long-period superstructure epsilon-Cu3Sn, (010) facet | r2SCAN | adsorption energy of S by r2SCAN: -1.17 eV
YPt6O8 (space group Pm-3), slab: large | r2SCAN (remark: −1.81 eV and −0.48 eV on other faces) | adsorption energy of S by r2SCAN: -2.25 eV
PtCu8 (space group P-1) | r2SCAN (remark: −1.31 eV and −1.46 eV on other faces) | adsorption energy of S by r2SCAN: -1.51 eV
Pt2Si (space group I4/mmm), slab: large | r2SCAN | adsorption energy of S by r2SCAN: -0.56 eV